Calculated properties

At the BEEF-vdW on rescaled rev-vdW-DF2 geometries level, Al substituting for one Mo atom at a depth of 1.2 Å in Si-terminated hexagonal MoSi2(10-11) (relaxed Al position: off-site) (remark: the same calculation in rev-vdW-DF2 missed its lab check on pure metals) shows a substitutional formation energy E_form (Al supplied by solid aluminum, Mo removed to solid molybdenum) of 1.62 eV and an energy of the impurity at this site relative to the same kind of site 4.6 Å deep (negative means more stable here) of -1.32 eV.
According to r2SCAN+rVV10 on rescaled rev-vdW-DF2 geometries, a substitutional Ag atom in the top layer of Ir(100) (remark: the same calculation in rev-vdW-DF2 missed its lab check on pure metals; the real surface reconstructs, unlike this one) has a substitutional formation energy E_form (Ag supplied by solid silver, Ir removed to solid iridium) of -0.17 eV and an energy of the impurity at this site relative to the same kind of site 3.8 Å deep (negative means more stable here) of -1.59 eV.
According to r2SCAN+rVV10 on rescaled rev-vdW-DF2 geometries, Ga in place of one Cu atom 2.1 Å below the Cu(111) surface (remark: the same calculation in rev-vdW-DF2 missed its lab check on pure metals) has a Ga-on-Cu defect formation energy E_f (chemical potentials: gas-phase GaH3 − 3/2 H2 for Ga, elemental solid for Cu) of -1.89 eV and an energy of the impurity at this site relative to the same kind of site 4.1 Å deep (negative means more stable here) of 0.07 eV.
According to BEEF-vdW on rescaled rev-vdW-DF2 geometries, O substituting for one Si atom at a depth of 0.5 Å in Si/Ti-terminated C54-TiSi2(131) (a < b < c setting, O relaxes off-site) (remark: the same calculation in rev-vdW-DF2 missed its lab check on pure metals) has a formation energy of substitutional O on the Si site relative to H2O(g) − H2(g) and Si(s) of -0.14 eV and an energy of the impurity at this site relative to the same kind of site 4.6 Å deep (negative means more stable here) of -2.12 eV.
According to rev-vdW-DF2, Ti-substituted IrSi(011) (Si-terminated, one Si → Ti, site depth 1.5 Å) (crystal axes b, a, c in order of increasing length) (remark: this method missed its lab check on pure metals; a whole plane shifted sideways, so it may depend on the slab's size) has a substitutional formation energy E_form (Ti supplied by solid titanium, Si removed to solid silicon) of 0.30 eV.
At the rev-vdW-DF2 level, Sn substituting for one Ru atom 3.9 Å beneath the stepped Ru(10-15) surface (remark: this method missed its lab check on pure metals) shows an energy change on replacing one ruthenium atom with tin (source: solid α-tin, sink: solid ruthenium) of 0.67 eV.
According to r2SCAN+rVV10 on rescaled rev-vdW-DF2 geometries, Ta substituting for one Rh atom at a depth of 1.2 Å in Rh(110) (remark: the same calculation in rev-vdW-DF2 missed its lab check on pure metals) has a substitutional formation energy E_form (Ta supplied by solid tantalum, Rh removed to solid rhodium) of -2.53 eV and an energy of the impurity at this site relative to the same kind of site 5.2 Å deep (negative means more stable here) of -0.31 eV.
According to RPBE on rescaled rev-vdW-DF2 geometries, substitutional Ag at a top-layer Si site of the Si-terminated NbSi2(10-12) surface (remark: the same calculation in rev-vdW-DF2 missed its lab check on pure metals) has a substitutional formation energy E_form (Ag supplied by solid silver, Si removed to solid silicon) of 1.28 eV and an energy of the impurity at this site relative to the same kind of site 4.1 Å deep (negative means more stable here) of -1.21 eV.